First-principles data

r2SCAN meta-GGA predicts that W3Mo [Fm-3m] has an intraband plasma frequency Ωp of 7.3 eV, a root mean square electron velocity on the Fermi surface of 0.89 ×10⁶ m/s, a logarithmic average phonon frequency ω_log of 20 meV, a root-mean-square phonon energy ħω_2 weighted by electron–phonon coupling of 22 meV, an Eliashberg function moment 2∫ω α²F(ω) dω of 140 meV² and a phonon energy at which the cumulative electron-phonon coupling λ(ω) reaches half its total of 21 meV.
r2SCAN with spin–orbit coupling gives hole carriers in SmN [Fm-3m] (remark: The undoped crystal's own electrons and holes change the coefficient by 10 μV/K or more up to 10¹⁹ per cm³ at 300 K, up to 10²⁰ at 600 K and up to 10²⁰ at 900 K, and the second set's often at heavier doping and lower temperature too. Those values, of which some even have their sign reversed, hang on the gap, and on giving electrons and holes the same relaxation time. r2SCAN usually makes a gap too narrow. In the DFT code and without spin-orbit coupling, HSE06 gives these bands a gap of 0.65 eV) a maximum PF/τ at room temperature with a Seebeck coefficient of at least 100 μV/K in magnitude of 22 ×10¹⁰ W/(m K² s).
r2SCAN meta-GGA predicts that AgAsS [Pnma] has a mean force-constant self-term for Ag of 49 N/m, a mean force-constant self-term for As of 164 N/m and a mean force-constant self-term for S of 126 N/m.
HSE06 hybrid DFT gives Tm2NiAs2 [P63/mmc] an intrinsic Seebeck coefficient at room temperature of -12 μV/K, an intrinsic Seebeck coefficient at 600 K of -22 μV/K and an intrinsic Seebeck coefficient at 900 K of -27 μV/K.